Calculated properties

Task: estimate the PBEsol result for the band of the Al-N stretch of NH2 bonded to Al and Hf (mixed with the antisymmetric Al-N stretch of NH bonded to three Al; one mode per cell) at the reacting site after the step N-H* + HfCl4 → N-HfCl3* + HCl on AlN(10-10), with one NH2 on each top Al and one H on each top N (0.9 nm² cell) (remark: not checked against measurements; the product may have lower forms; rough, from few k-points).
Answer: in-plane infrared intensity I_x + I_y per cell 64 km/mol

Task: estimate the PBEsol result for the band of the C-H stretch of CH3 bonded to N (the 4th highest in wavenumber of 4 such; one mode per cell) at the reacting site after the step Ti(NMe2)4 → Ti(NMe2)3* + NMe2* on uncovered (0001) face of ruthenium (1.0 nm² cell) (remark: not checked against measurements; the product may have lower forms).
Answer: infrared intensity I_⊥ (per cell, field perpendicular to the surface plane) 0.6 km/mol

Task: estimate the r²SCAN+rVV10 result for the band of the skeletal bend at Al bonded to C and three O (the lower in wavenumber of 2 such; 2 modes per cell) at the reacting site before the step O-AlMe(OiPr)* + H2O → O-Al(OH)(OiPr)* + CH4 (earlier: AlMe2(OiPr) monomer binds at O-H and loses Me as CH4) on amorphous InGaZnO4 with 6.9 OH per nm² (1.2 nm² cell) (remark: not checked against measurements; one small patch, and a learned potential made the glass).
Answer: infrared intensity I_⊥ (per cell, field perpendicular to the surface plane) 11 km/mol

Q: What does PBEsol give for the band of the symmetric C-H stretch of CH3 bonded to Si (3 modes per cell) at the reacting site before the step O-SiMe3* + BCl3 → O-BCl2* + SiMe3Cl (earlier: SiMe3(NMe2) binds at O-H and loses NMe2 as HNMe2) on SiO₂(101) (α-cristobalite, 4.9 single silanols/nm²) (1.6 nm² cell) (remark: not checked against measurements; rough, from few k-points)?
A: The in-plane infrared intensity I_x + I_y per cell is 7.0 km/mol.

Task: estimate the PBEsol result for the band of the Si-Cl stretch of Cl bonded to Si (one mode per cell) at the reacting site after the step MoO2Cl2 → MoO2Cl* + Cl* on clean Si(100)-p(2×2) with buckled dimers (1.2 nm² cell) (remark: not checked against measurements; the product may have lower forms).
Answer: infrared intensity I_⊥ (per cell, field perpendicular to the surface plane) 12 km/mol

Q: What does r²SCAN+rVV10 give for the band of the symmetric Mo-O stretch of O bonded to Hf and Mo (one mode per cell) at the reacting site before the step O-MoO2Cl* + H2O → O-MoO2(OH)* + HCl (earlier: MoO2Cl2 binds at O-H and loses Cl as HCl) on hydroxylated monoclinic HfO2(-111), with 2.3 terminal OH and 2.3 bridging OH per nm² (1.3 nm² cell) (remark: not checked against measurements)?
A: The infrared intensity I_⊥ (per cell, field perpendicular to the surface plane) is 65 km/mol.

Task: estimate the PBEsol result for the band of the antisymmetric Si-H stretch of SiH2 bonded to two Si (one mode per cell) at the reacting site after the step Si2H6(g) → Si2H5* + H* (at the two atoms of one dimer (bare Si and bare Si)) on clean Si₀.₅Ge₀.₅(001) (2 × 1) (2.5 nm² cell) (remark: not checked against measurements; the product may have lower forms; rough, from few k-points).
Answer: in-plane infrared intensity I_x + I_y per cell 120 km/mol

Q: What does PBEsol give for the band of the rock of BH2 bonded to two Ge (mixed with the twist of BH2 bonded to two Ge; one mode per cell) at the reacting site after the step B2H6(g) → BH3* + BH3(g) (at the two atoms of one dimer (bare Ge and bare Ge)) on H/Ge(001)-(2×1) (fully covered apart from the reacting sites) (2.6 nm² cell) (remark: not checked against measurements; the product may have lower forms)?
A: The infrared intensity I_⊥ (per cell, field perpendicular to the surface plane) is 0.0 km/mol.